A (101) slab of ErCoGa [Pnma] was studied in RPBE, where its nitrogen adsorption energy calculated with the RPBE functional equals -0.91 eV.

A (118) slab of Ti₅Al₁₁ [I4̄m2] was studied in RPBE, where its nitrogen adsorption energy calculated with the RPBE functional equals -1.68 eV.